First-principles data

monoclinic HfO2 (#14), Zr–W complex (Zr_Hf–W_Hf) / HSE (remark: some electrons of W_Hf–Zr_Hf(-3) may be the host's own) / metastable transition level above valence band (-2/-3) 5.08 eV / metastable transition level below conduction band (-2/-3) 0.60 eV